DFT results

B3LYP gives triclinic LuGa3Al8P12 (P1) a calculated band gap of 2.99 eV. r²SCAN predicts that LiMg$_2$ (P$\bar{3}$m1) has a volume of 21.8 Å³/atom. r2SCAN+rVV10 gives InSb4Te7 (P-3m1) a volume of 32.2 Å³/atom. the study of a defect (r2SCAN+rVV10, against HSE06's band edges) predicts that interstitial H in NaNbSe2 (P63/mmc) has a defect's formation energy in mid-gap, under the growth that favours it of 1.22 eV. r2SCAN+rVV10 predicts that GeN$_2$Y$_3$(20$\bar{2}$1) (P6$_3$/mmc) has a surface energy of 1.46 J/m2. r²SCAN gives Ag$_3$Mg$_5$(101) (I4/mcm) a work function of 3.94 eV. r²SCAN predicts that Dy$_2$Ir$_2$Li (Immm) has a density of 12.15 g/cm³, an energy above competing phases of -18 meV/atom and a states at Fermi level of 0.35 per eV per atom. r²SCAN predicts that Heusler AlCo$_2$Zr(331) has a work function of 3.72 eV. r2SCAN+rVV10 predicts that AsCdPSi(010) (Cc) has an ionization potential of 5.54 eV. r²SCAN gives a neutral copper vacancy ($\mathrm{V_{Cu}}$) in wurtz-stannite Cu$_2$MgSe$_4$Si (Cu-rich) a formation energy of 0.18 eV. r²SCAN gives Al$_3$Ho$_2$Si$_2$(111) (C2/m) a work function of 4.18 eV. G0W0 with spin-orbit coupling gives AlAsCdTe (R3m) a calculated band gap of 1.20 eV. r²SCAN predicts that V3Si2O8 (P21/c) (remark: the magnetic order is undecided) has a largest atomic moment of 1.89 μB, a magnetisation of 0.58 T and a lead of parallel spins over the best other order of 2 meV per magnetic atom. r²SCAN gives Ca$_4$Ga$_3$Pt (Amm2) a volume of 25.5 Å³/atom. r2SCAN+rVV10 gives the (100) surface of ZnBeTe2 (P-4m2) a surface energy of 0.50 J/m2. G₀W₀@r2SCAN gives orthorhombic HfSnTe4 (Cmc2_1) (against: InP) a calculated band gap by G0W0 of 0.70 eV. r2SCAN+rVV10 predicts that yellow-phase CsI$_3$Sn(100) has a surface energy of 0.21 J/m2. r2SCAN+rVV10 gives CaLaZn4 (Imm2) a magnetic moment of 0.00 μB/atom. r²SCAN gives Ni$_8$P$_3$ (R$\bar{3}$c) a bulk modulus of 218 GPa. r2SCAN+rVV10 predicts that CuAu-I-type AsGa$_2$Sb(113) has a surface energy of 0.78 J/m2. r²SCAN gives InRh$_7$ (Fm$\bar{3}$m) a magnetic moment of 0.00 μB/atom. r2SCAN+U+rVV10 gives MoO$_4$Zr(110) (P2/c) a surface energy of 1.48 J/m2. r²SCAN gives the (112) surface of LiNi2Ga (I4/mmm) (no spin) a work function of 4.11 eV. LDA predicts that CTi$_2$Zn MAX phase has a bulk modulus of 143 GPa.